optB88-vdW//rev-vdW-DF2 gives the RhH(PF₃)₄* + H* → Rh(PF₃)₄* + H₂* step on the (111) surface of Rh (remark: this method puts whole depositions too far uphill; an adsorbed state has a lower form, perhaps behind a barrier) a ΔrE for separately adsorbed species of -0.61 eV.
PBE0-D3(BJ) predicts that the gas-phase reaction cyclo[C(CCH)CHCHCHCHCH] → cyclo[C(CCH)CHCCCHCH] + H2 (remark: not checked against measurements) has a molar reaction enthalpy at 298 K of 418.3 kJ mol⁻¹ and a ΔrS(298 K, 1 bar) of 136 J/(mol K).
DD-PBE0 on HSE06 geometries predicts that a pair made of an O vacancy and a Zn vacancy in indium gallium zinc oxide (InGaZnO₄) [P2/m, no. 10] (Ga and Zn ordered in rows, charge +1, spin 1/2, on the O site with 2 Ga and 2 Zn at a mean 1.99 Å, about C1 symmetry, nucleus: Ga with 4 O at 1.84 to 1.96 Å, 3.84 Å from the atom with the most spin) (remark: the sign means little, as η is near 1) has a nuclear quadrupole coupling constant (NQCC) of gallium-69 of 20.6 MHz.
optB88-vdW//rev-vdW-DF2 predicts that the reaction TiCpCl3* → Ti(cyclo[CCHCHCHCH])Cl3* + H* on Si-terminated C54-TiSi2(111) precovered with 7.3 CH3 per nm² (periodic surface cell of 1.36 square nanometres) (remark: the same calculation in rev-vdW-DF2 missed its lab check on clean surfaces' barriers; the surface itself rearranges; the layer rearranges into a lower form than its reference; counts from the reactant's rearranged layer; the top may be too high, as its layer is in a higher form than the reactant's; may include a further rebuilding of the surface) has a transition-state energy relative to the adsorbed reactant of 2.41 eV.
r²SCAN+rVV10 predicts that a C atom (bonded to H, N and C; one of 2 alike) of intact adsorbed pyridine on pristine GaAs (110) facet (coverage = 0.74/nm2) has a C-H bond distance of 1.08 Å, a C-N bond distance of 1.34 Å, a C–C bond length of 1.38 Å and a vertical position with respect to the top non-H surface atom prior to adsorption of 1.9 Å.
transition-state theory on rev-vdW-DF2//r²SCAN+rVV10 (no better than guessing on published processes) predicts that the initial uptake of HfCl4 with no inhibitor on Cu₂O(100) (native Cu oxide model, 5.6 bridging OH/nm²) vs. a-SiO₂ (4.1 OH/nm²) (10 Pa precursor partial pressure) (remark: this method missed its lab check on sticking probabilities; first steps on ideal surfaces, not a film's selectivity; one patch of a glass that a learned potential made; the slab has a lower form; this approach missed its lab check on selectivity) has a base-10 logarithm of the oxidized-Cu-to-SiO₂ uptake rate ratio at 150 °C of 0.0, a base-10 logarithm of the oxidized-Cu-to-SiO₂ uptake rate ratio at 250 °C of 0.3 and a base-10 logarithm of the oxidized-Cu-to-SiO₂ uptake rate ratio at 350 °C of 0.7.
HSE predicts that N on O's site in amorphous In-Ga oxide (In:Ga = 1:1) (at an O site originally bonded to Ga at 1.84 Å, Ga at 1.84 Å, In at 2.18 Å) (remark: a learned potential made the glass; not checked against measurements, and a related check on crystals missed; the RPA puts such levels lower in energy; one site in one model; includes a lasting rearrangement of the glass) has a (+/−) level's depth below the conduction band minimum of 0.36 eV.
PW6B95-D3(BJ)//ωB97X-D3(BJ) predicts that the formation of OsO₂(NH₂O)(OH) from OsO₄ and NH₃ via gas-phase addition (remark: not checked against measurements) has a ΔH of reaction at 298 K of 81.7 kJ mol⁻¹.
PBEsol ΔSCF on r²SCAN+rVV10 geometries predicts that a Cl atom (in Cl3Ge; bonded to Ge, and to Si of the surface) of reacted GeCl4 (split into Cl3Ge (on Co and Si) and Cl (on Co and Si)) on bare CoSi2(111), ending in a Si-Co-Si trilayer (coverage 0.91 per nm²) (remark: not checked against measurements; other products may be lower) has a ΔBE(Cl 2p3/2) vs. Cl bonded to Ge in GeCl₄(g) (adsorbate-free surface work function Φ added) of -2.73 eV.
rev-vdW-DF2 on r²SCAN+rVV10 geometries predicts that one H2 molecule in non-crystalline SiCN hydrogenated to 39 at.% H (cell formula Si₃₆N₂₂C₂₈H₅₄) (remark: not checked against measurements; the glass is a bond-switching model; in some cells what the saddle joins is unconfirmed, or the top is approximate, as no saddle converged) has an energy barrier for permeation from the gas phase to the highest saddle point on the most favourable path through the glass, median across 5 simulation cells of 0.16 eV and an energy barrier for diffusion along the easiest path through the glass (highest point minus lowest-energy site, median of 5 supercells) of 0.29 eV.
r²SCAN+rVV10 predicts that the reaction Hf(NEtMe)4 → C12H31HfN4* + H* (by C-H scission; Hf(NEtMe)4 = tetrakis(ethylmethylamido)hafnium) at a full inhibitor layer of butanethiol (bound by BuSH → C4H9* + S* + ½ H2; 2.7 per nm²), less one molecule per cell, on clean (110) facet of W (1.48 nm² periodic slab model) has a partial charge of the reacting W atom at the transition state from Bader analysis of 0.17 e, a partial charge of the reacting C atom at the transition state from Bader analysis of 0.49 e and a partial charge of the reacting H atom at the transition state from Bader analysis of -0.34 e.
harmonic transition-state theory on RPBE//rev-vdW-DF2 gives the reaction cyclo[CH2CH2CHCHCH]* → CpH* + H* on Al-terminated θ-CuAl2(001) a log10(kf/s⁻¹) at 200 °C of 2.2, a log10(kf/s⁻¹) at 300 °C of 4.1, a log10(kf/s⁻¹) at 400 °C of 5.4 and a log₁₀(k_−1/s⁻¹), reverse step, per site with θ = 1 for each reacting adsorbate, T = 300 °C of 5.9.
r²SCAN on r²SCAN+rVV10 geometries gives a C atom (in C8H10O2Ru; bonded to 3 C and Ru; one of 2 alike) of the adsorbed product of the step Ru(dmbd)(CO)3 → Ru(dmbd)(CO)2* + CO* (dmbd = 2,3-dimethylbutadiene) on uncovered (0001) face of ruthenium (coverage = 0.99/nm2) (remark: the product may have lower forms) a C Bader charge (ground state) of -0.09 e and a difference between the highest and lowest initial-state C 1s shifts of like atoms of 0.10 eV.
harmonic transition-state theory on r²SCAN+rVV10//rev-vdW-DF2 gives the reaction TiCpCl3* + H* → TiCl3* + CpH* on N/Ti-terminated TiN(100) (remark: the same calculation in rev-vdW-DF2 missed its lab check on barriers; the saddle is only one stage's, and another may be higher; DFT didn't follow the whole path) a log₁₀(k_−1/s⁻¹), reverse step, per site with θ = 1 for each reacting adsorbate, T = 300 °C of 10.9.
harmonic transition-state theory on optB88-vdW//rev-vdW-DF2 gives CH₃N(CH₃)CHCH(CH₃)O(ads) → CH₃CHCHN(CH₃)CH₃(ads) + O(ads) on NiSi(111) with mixed Ni/Si termination (remark: the same calculation in rev-vdW-DF2 missed its lab check on barriers) a log10(kf/s⁻¹) at 200 °C of 3.0, a log10(kf/s⁻¹) at 300 °C of 4.9, a log10(kf/s⁻¹) at 400 °C of 6.2 and a log₁₀(k_−1/s⁻¹), reverse step, per site with θ = 1 for each reacting adsorbate, T = 300 °C of -4.4.
ωB97M-V//r²SCAN+rVV10 predicts that CO on 1 ML CH₃-capped Si(111) (one CH₃ atop each top Si) (intact molecule, surface coverage 0.87 nm^-2) (remark: not checked against measurements) has an adsorption energy (negative if bound) of -0.10 eV.
r²SCAN+rVV10 predicts that the reaction [C4H9O3P]H* + Ru(EtCp)(dmpd) → [C4H9O3P]Ru(EtCp)* + Hdmpd (Ru(EtCp)(dmpd) = (2,4-dimethylpentadienyl)(ethylcyclopentadienyl)ruthenium) at a full inhibitor layer of butylphosphonic acid (bound by BuPO3H2 + OH* → PC4H10O3* + H2O; 0.7 per nm²) on methylated amorphous SiO2 (a model of SiOCH), with 2.8 Si-CH3 and 1.4 OH per nm² (1.45 nm² cell) (remark: one patch of a glass that a learned potential made; the slab may have a lower form) has a r‡(H–C) for the reacting atoms of 1.56 Å, a r‡(Ru–O) for the reacting atoms of 2.19 Å, a r‡(O–H) for the reacting atoms of 1.30 Å, a shortest of the 5 reacting Ru–C distances at the transition state of 2.09 Å and a rTS(Ru–C), longest of 5 reacting contacts of 4.01 Å.
r²SCAN + T-matrix and Boltzmann transport predicts that a Ge-on-C substitution in 4H-carborundum (4H polytype, hexagonal C site, neutral charge state, defect concentration 1 × 10²⁰ cm⁻³, orientationally averaged) (remark: this method missed its lab check) has a relative reduction in κph (300 K) of 57 % and a thermal resistivity increment ΔW (300 K) of 3.1 m K/kW.
optB88-vdW//rev-vdW-DF2 gives atomic N adsorbed on Al/Ir-terminated IrAl(110) (remark: the same calculation in rev-vdW-DF2 missed its lab check) a formation energy with NH₃(g) and H₂(g) as reference states of 0.79 eV.
CCSD(T)//ωB97X-D3(BJ) gives the reaction TaBr₄(g) → TaBr₃(g) + Br(g) (remark: not checked against measurements; a ground state's spin is unsure) a 0 K bond dissociation energy of 3.77 eV.
r²SCAN+rVV10 predicts that a short-circuited CoAl/BaTiO₃/CoAl (001) heterostructure with Co-terminated CoAl and with BaTiO₃ in the tetragonal P4mm phase (16 cation planes thick, ending in TiO2 below and BaO above, CsCl-type CoAl strained to fit the film, abrupt single-domain model, polarized away from the top interface) (remark: not checked against measurements; sensitive to spin; carriers spilled into the film in r2SCAN+rVV10, so barriers and fields reflect a pinned band edge, not the interface) has an Ez in the film (+z along the out-of-plane polarization) of -2.0 MV/cm.
CCSD(T)//PBE0-D3(BJ) gives the gas-phase reaction LaCl2(NiPr2) → LaCl2 + NiPr2 (remark: not checked against measurements) a bond-breaking enthalpy at 298 K of 374.7 kJ mol⁻¹.
r²SCAN+rVV10 predicts that BaSnO₃ with the perovskite structure (R3̄m phase, (111) film, biaxial strain of +2%) (remark: not checked against measurements; functionals give different space groups) has a fractional contribution of oxygen to the valence band edge of 1, a fractional contribution of tin to the conduction band edge of 0.71 and a fractional contribution of oxygen to the conduction band edge of 0.29.
r²SCAN on r²SCAN+rVV10 geometries gives Ca dopant on the Al sublattice at the (112̄0)-plane 180° domain wall in wurtzite AlN ((11-20) armchair IDB, defect in the -1 charge state, 107 Å² of wall per defect, wall constrained to stay flat while moving) (remark: not checked against measurements) an activation energy for motion of an equal area of pristine domain wall of 2.048 eV.
HSE gives an Al-on-Si substitution in sinoite (disilicon dinitride oxide) (charge 0, spin 1/2, about C1 symmetry, nucleus: Si with 1 O at 1.61 Å and 3 N at 1.71 to 1.76 Å, 1.76 Å from the atom with the most spin, mean of 2 alike) (remark: the isotropic part lacks core polarization) a ²⁹Si A-tensor principal component of least magnitude of 25.6 MHz, a ²⁹Si principal hyperfine coupling constant (intermediate in magnitude) of 25.9 MHz and a ²⁹Si principal hyperfine coupling constant of largest magnitude of 26.3 MHz.
r²SCAN gives F impurity at the coincidence interface of (111)-oriented Rh and (0001)-oriented Ti (A = 1.00 nm² per solute, coincidence lattice of 16:13 surface meshes, azimuthal rotation 13.9°, Ti strained by 1.6% and 1.6%) (remark: not checked against measurements; an idealized interface, with no sites tried inside the Ti; a lower structure may exist; the conductor would break within itself first) an E(solute on Ti fracture surface) − E(substitutional solute in bulk Rh) of -6.67 eV.
optB88-vdW//r²SCAN+rVV10 gives the reaction O-H* + MoO2Cl2 → O-MoO2Cl* + HCl at a full inhibitor layer of acetic acid (bound by AcOH + OH* → C2H3O2* + H2O; 3.4 per nm²), less one molecule per cell, on amorphous WO₃ surface bearing 4.1 OH groups per square nanometer, a model of the native oxide on W metal (1.46 nm² periodic slab model) (remark: not checked against measurements; one patch of a glass that a learned potential made) a ΔETS (vs. separated reactants) of 0.03 eV, an activation barrier from the adsorbed state of 0.87 eV, a ΔETS, inhibited minus uninhibited surface, each at its best site of 0.30 eV and an energy change of reaction from isolated reactants to adsorbed products of -0.25 eV.
rev-vdW-DF2//r²SCAN+rVV10 predicts that the reaction N-H* + RuCpEt(CO)2 → N-RuEt(CO)2* + CpH (RuCpEt(CO)2 = dicarbonyl(cyclopentadienyl)(ethyl)ruthenium) at a full inhibitor layer of acetylacetone (enol) (bound by Hacac + NH2* → C5H7O2* + NH3; 3.4 per nm²), less one molecule per cell, on NH₂/NH-terminated amorphous Si₃N₄ (4.3 NH₂/nm², 4.3 NH/nm²) (1.16 nm² periodic slab model) (remark: not checked against measurements; its edge-sharing tetrahedra may be unusually reactive; one patch of a glass that a learned potential made; the separated products may be too high; the slab has a lower form) has an overall reaction energy, separated reactants to separated products of 1.89 eV.
r²SCAN+rVV10 predicts that Bi single atom + 21.8° 5/7 tilt GB (B-B bonds) in free-standing h-BN monolayer (adsorbed from below) has a QB(Bi) of 0.09 e, a Hirshfeld spin moment of Bi of 2.55 Bohr magnetons, a N↑ − N↓ of 3 Bohr magnetons and a minimum Bi–B separation of 3.05 Å.
r²SCAN+rVV10 gives Mg-doped α-PbO₂-type TiO₂ (1 Mg_Ti + 1 V_O per 8 f.u.) (energetically preferred among sampled configurations, mechanically free) (remark: this method missed its lab check; these methods wrongly put other TiO2 phases below rutile; the α-PbO2-type cell's phonons weren't tested) a relative phase energy E − E(rutile) of 5.6 meV per formula unit.
PBEsol on HSE06 geometries predicts that a N vacancy in wurtzite gallium mononitride [P6₃mc, no. 186] (charge 0, spin 1/2, about Cs symmetry, nucleus: N with 4 Ga at 1.94 to 1.95 Å, 3.82 Å from the atom with the most spin, mean of 2 alike) has an isotropic ¹⁴N hfcc of 22.0 MHz, a ¹⁴N dipolar HFCC A_dip (A∥ = A_iso + 2A_dip) of 1.44 MHz and a net spin within the atom's Voronoi cell of 0.037 electrons.
r²SCAN+rVV10//rev-vdW-DF2 predicts that CH₃CH(CH₃)NC(CH₃)(O)NCH(CH₃)CH₃* dissociation to CH₃CH(CH₃)NC(CH₃)(O)NC(CH₃)CH₃* + H* at the (0001) surface of cobalt (remark: not checked against measurements) has a ΔrE for separately adsorbed species of -0.06 eV.